Formula; Case; Theory; Remark; ¹⁷⁷Hf Fermi contact hyperfine interaction [MHz]; ¹⁷⁷Hf anisotropic hyperfine parameter b (A∥ = a + 2b) [MHz]
monoclinic HfO2; Al–Cu complex (Al_Hf–Cu_i), charge +3, spin 1/2, about C1 symmetry, nucleus: Hf with 7 O at 2.02 to 2.21 Å, 2.18 Å from the atom with the most spin; HSE06; the isotropic part lacks core polarization; -16.5; 0.65